Calculated properties

With DFT-HSE06, we obtain for a single water molecule incorporated molecularly or as two hydroxyl groups in amorphous indium gallium zinc oxide (In:Ga:Zn = 1:4:1) (averaged over void-adjacent sites, E_F at the CBM, relative to H₂O(g)) (remark: a learned potential made the glass; not checked against measurements, and a related check on crystals missed; without dispersion) a formation energy for the two-OH form at charge 0 of -0.47 eV and a ΔH_f, charge 0, as an intact molecule of -0.17 eV. Calculations on interstitial H near the interface of pseudomorphic Ge on Si(001) (depth 7.3 Å into Ge measured from interface 1, 2 Ge neighbours bonded at charge +1, 1 Ge at charge -1, Fermi energy at the Ge VBM, H₂-molecule reference) with DFT-HSE06 (remark: one site in one model; not checked against measurements) yield an E^f (q = +1) of 1.79 eV and an E^f (q = -1) of 1.79 eV. Calculations on O at an interstitial site in a-In₂O₃ (site where the defect resides as a peroxide in charge state 0, first O coordinated by In (2.17, 2.46, 2.46 Å), second O by In (2.12, 2.22 Å), Fermi level at the conduction band minimum, relative to ½O₂) with DD-PBE0 (remark: a learned potential made the glass; not checked against measurements, and a related check on crystals missed; a single hole may be bound too weakly; one site in one model; may include the glass's own relaxation) yield a defect formation energy E^f[X^q] for q = -1 of 0.18 eV. With DFT-HSE06, we obtain for interstitial H near the interface of HfSiO4 on Si(001) (0.6 Å into the Si from interface 1, the upper (001) face of Si against HfSiO4, bonded to 1 O at charge +1, bonded to 2 Hf at charge -1, Fermi level at the VBM of Si, against H2 molecules) (remark: one site in one model; not checked against measurements) an E^f (q = 0) of 1.56 eV. Calculations on a missing oxygen atom near the interface of o-HfO₂(100) on a-SiO₂ (0.3 Å into the orthorhombic HfO2 from interface 1, at a site bonded to 2 Hf + 1 Si, Fermi level at the VBM of orthorhombic HfO2, against O2 molecules) with DFT-HSE06 (remark: one site in one model; not checked against measurements) yield an E^f (q = +2) of -2.11 eV, an E^f (q = 0) of 5.43 eV, an E^f (q = -1) of 10.47 eV and an E^f (q = -2) of 15.61 eV. With DFT-r2SCAN, we obtain for Hf substituting for In near the a-HfO₂/a-In₂O₃ interface (6.6 Å into the amorphous In2O3 from interface 1, at a site bonded to 6 O, Fermi level at the VBM of amorphous In2O3, against hcp Hf and tetragonal In) (remark: one site in one model; not checked against measurements) an E^f (q = +1) of -6.95 eV. Calculations on an O vacancy near the interface of Hf0.5Zr0.5O2/SiO2 on Si(001) (3.6 Å into the amorphous Hf0.5Zr0.5O2 from interface 2, the first interface of SiO2 with Hf0.5Zr0.5O2, at a site bonded to 1 Hf + 3 Zr, Fermi level at the VBM of Si, against O2 molecules) with HISS (remark: one site in one model; a nearby site is lower; a lower state of another sort isn't counted; not checked against measurements) yield an E^f (q = +1) of 4.62 eV. With RPBE//rev-vdW-DF2, we obtain for adsorbed PF₂ on Al/Ru-terminated RuAl(110) (remark: the same calculation in rev-vdW-DF2 missed its lab check) a ΔE_form with HF, PH₃ and H₂ gases as the energy reference of -2.29 eV. Calculations on SiF on Rh(100) with r2SCAN+rVV10//rev-vdW-DF2 (remark: the same calculation in rev-vdW-DF2 missed its lab check) yield a ΔE_form with HF, SiH₄ and H₂ gases as the energy reference of -4.13 eV. Calculations on N on O's site in amorphous Ga-Zn oxide (Ga:Zn = 2:1) (at an O site originally bonded to Ga at 1.82 Å, Ga at 1.95 Å, Zn at 1.98 Å, Fermi level at the conduction band minimum, against ½N2 and ½O2) with HISS (remark: a learned potential made the glass; not checked against measurements, and a related check on crystals missed; a single hole may be bound too weakly; one site in one model) yield a defect formation energy E^f[X^q] for q = 0 of 4.39 eV. With RPBE//rev-vdW-DF2, we obtain for dmap adsorbed on Al/Cu-terminated η2-CuAl(001) (axes b < c < a) (dmap: 1-dimethylamino-2-propoxide) (remark: the same calculation in rev-vdW-DF2 missed its lab check) a formation energy with CH₄(g), H₂O(g), NH₃(g) and H₂(g) as reference species of 4.57 eV. Calculations on an H at an O vacancy site in amorphous In W oxide with In and W in the atomic ratio 14:1 (mean over sites, Fermi level at the conduction band minimum, against ½O₂ and ½H₂) with HSE06 (relaxed in HSE06) (remark: a learned potential made the glass; not checked against measurements; single trapped electrons weren't searched, and may be lower in hybrids) yield a defect formation energy E^f[X^q] for q = +1 of 2.68 eV.